Computed values

gas-phase reaction CH3CHNH → CH3CHN + H; a collision-limit estimate on r2SCAN-D4//PBE0-D3(BJ) with Lindemann falloff (remark: not checked against measurements); log10 of the upper limit to the rate constant in s⁻¹ at 300 °C in 100 Pa of N2: -15.8
the gas-phase reaction SiI3CH2CHCH2 → SiI2CH2CHCH2 + I; a collision-limit estimate on CCSD(T)//PBE0-D3(BJ) with Lindemann falloff (remark: not checked against measurements); log10 of the upper limit to the rate constant in s⁻¹ at 300 °C in 100 Pa of N2: -9.7
gas-phase reaction CHCCHCCHCHO → CHCCCCHCHO + H; a collision-limit estimate on ωB97M-V//PBE0-D3(BJ) with Lindemann falloff (remark: not checked against measurements); log10 of the upper limit to the rate constant in s⁻¹ at 300 °C in 100 Pa of N2: -14.6
gas-phase reaction SiH2Br2 → SiH2Br + Br; a collision-limit estimate on ωB97M-V//PBE0-D3(BJ) with Lindemann falloff (remark: not checked against measurements); log10 of the upper limit to the rate constant in s⁻¹ at 300 °C in 100 Pa of N2: -19.9
the gas-phase reaction CH3CH(CH3)NCHCH3 → CH3CHNCHCH3 + CH3; a collision-limit estimate on ωB97M(2)//PBE0-D3(BJ) with Lindemann falloff (remark: not checked against measurements); log10 of the upper limit to the rate constant in s⁻¹ at 300 °C in 100 Pa of N2: -10.9
gas-phase reaction Ru(cymene)(chd) → Ru(cyclo[C(CH3)CHCHC(CHCH3)CHCH])(chd) + CH3, chd: 1,3-cyclohexadiene, cymene: p-cymene; a collision-limit estimate on ωB97M(2)//PBE0-D3(BJ) with Lindemann falloff (remark: not checked against measurements); log10 of the upper limit to the rate constant in s⁻¹ at 300 °C in 100 Pa of N2: -11.2
gas-phase reaction SiBr3N(CH3)2 → SiBr3NCH3 + CH3; a collision-limit estimate on CCSD(T)//PBE0-D3(BJ) with Lindemann falloff (remark: not checked against measurements); log10 of the upper limit to the rate constant in s⁻¹ at 300 °C in 100 Pa of N2: -13.6
gas-phase reaction Ru(C2H5)Cp(CO)2 → RuHCp(CO)2 + C2H4; transition-state theory on PBE0-D3(BJ) with Lindemann falloff (remark: the same calculation in ωB97M-V missed its lab check on main-group rates; a bond opens before this saddle, over an unknown barrier); log10 of the upper limit to the rate constant in s⁻¹ at 300 °C in 100 Pa of N2: -5.0
the gas-phase reaction AlH2(N(CH3)2) → AlH2(CH3NCH2) + H; a collision-limit estimate on ωB97M-V//PBE0-D3(BJ) with Lindemann falloff (remark: not checked against measurements); log10 of the upper limit to the rate constant in s⁻¹ at 300 °C in 100 Pa of N2: -16.9
gas-phase reaction SiBr3Cl → SiBr2Cl + Br; a collision-limit estimate on ωB97M-V//PBE0-D3(BJ) with Lindemann falloff (remark: not checked against measurements); log10 of the upper limit to the rate constant in s⁻¹ at 300 °C in 100 Pa of N2: -17.1
the gas-phase reaction Rh(EtCp)(cod) → Rh(cyclo[C(CH2)CHCHCHCH])(cod) + CH3, cod: 1,5-cyclooctadiene; a collision-limit estimate on ωB97M(2)//PBE0-D3(BJ) with Lindemann falloff (remark: not checked against measurements); log10 of the upper limit to the rate constant in s⁻¹ at 300 °C in 100 Pa of N2: -11.7
the gas-phase reaction Ru(dmpd)2 → Ru(dmpd) + dmpd, dmpd: 2,4-dimethylpentadienyl; a collision-limit estimate on ωB97M(2)//PBE0-D3(BJ) with Lindemann falloff (remark: not checked against measurements; far from the other functionals); log10 of the upper limit to the rate constant in s⁻¹ at 300 °C in 100 Pa of N2: -23.8
gas-phase reaction SiI3OCH(CH2N(CH3)2)(CH3) → SiI3OCH(CH2NCH3)(CH3) + CH3; a collision-limit estimate on ωB97M(2)//PBE0-D3(BJ) with Lindemann falloff (remark: not checked against measurements; a species has a lower, rearranged form); log10 of the upper limit to the rate constant in s⁻¹ at 300 °C in 100 Pa of N2: -9.6
gas-phase reaction IrF4 → IrF3 + F; a collision-limit estimate on PBE0-D3(BJ) with Lindemann falloff (remark: not checked against measurements); log10 of the upper limit to the rate constant in s⁻¹ at 300 °C in 100 Pa of N2: -18.7
gas-phase reaction Ru(cymene)(tmm) → Ru(cymene) + tmm, cymene: p-cymene, tmm: trimethylenemethane; a collision-limit estimate on r2SCAN-D4//PBE0-D3(BJ) with Lindemann falloff (remark: not checked against measurements; a species has a lower, rearranged form); log10 of the upper limit to the rate constant in s⁻¹ at 300 °C in 100 Pa of N2: -22.0
gas-phase reaction CuCl → Cu + Cl; a collision-limit estimate on ωB97M-V//PBE0-D3(BJ) with Lindemann falloff (remark: not checked against measurements); log10 of the upper limit to the rate constant in s⁻¹ at 300 °C in 100 Pa of N2: -27.0